Computed values

1. intermediate complex in the gas-phase addition reaction of MoOCl4 with BCl3 giving Mo(BCl2O)Cl5, spin multiplicity 1, containing both the breaking and the forming bonds: PW6B95-D3(BJ)//ωB97X-D3(BJ) (remark: not checked against measurements) relative enthalpy at 298 K (vs. separated reactants) 24.5 kJ mol⁻¹